First-principles data

At the HSE06 level, CaAg₂GaS₄(100) surface (I4̄2m, No. 121) (6.8 Å thick film) shows a calculated band gap of 0.00 eV.
At the HISS level, ThCrS₃(001) surface (Pnma, No. 62) (11.7 Å thick film) (remark: not the ground state; doubtful) shows a calculated band gap of 0.77 eV.
According to LDA, ScNbGe (P4/nmm, No. 129) has a calculated band gap of 0.00 eV.
According to HSE06, In₂CS (P4̄m2, No. 115) has a calculated band gap of 1.19 eV.